Calculated properties

Ag2Se (I4/mmm), -1% biaxial strain in the (001) plane
functional: PET-OMat-S (machine-learned potential)
remark: without LO-TO splitting
highest zone-center phonon: 67 cm-1

MoReS3Te (P3m1), -1.5% biaxial strain in the (0001) plane
functional: PBE+D3(BJ)
density of states within about 0.2 eV of the Fermi level: 0.299 states/eV per atom
energy relative to the unstrained cell: 6.487 meV/atom
mean in-plane stress, positive in tension: -3.890 GPa

LiMg<sub>2</sub>Hg (Fm-3m)
functional: MACE-MPA-0 (machine-learned potential)
formation energy: -0.25 eV/atom

Ag2HgSiO4 (Pc), -0.8% uniaxial strain along [010]
functional: DFT (PBEsol)
longest distance from Hg to its first shell of neighbours: 2.341 Å
mean transverse strain: 0.371 %

AgLiClBr (P3m1)
functional: PBE+D4
volume: 26.2 Å³/atom

Mg<sub>3</sub>ZnO<sub>4</sub> (Pm-3m), +1.2% [001]/[110] shear strain
functional: rigid-ion Morse (force field)
lowest optical phonon at the zone centre (negative if imaginary): 186.6 cm⁻¹

Sn<sub>2</sub>PbSi (R3m)
functional: DFT (r2SCAN)
formation energy: 0.20 eV/atom

Ba<sub>2</sub>ZrTiO<sub>6</sub> (Fm-3m), biaxially strained by -1% in the (001) plane
functional: DFT (r2SCAN)
volume: 13.6 Å³/atom